Computed values

ordered Ga0.5Al0.5P0.5Sb0.5 (R3m), (11-20) facet, 4.1 Å thick; PBE; electron affinity: 3.68 eV
rock-salt BaS (Fm-3m), (001) surface, 9.6 Å film; PBE; electron affinity: 2.02 eV; vs experimental value: BaS (cubic, Fm-3m): electron affinity 0.84 eV (800 K)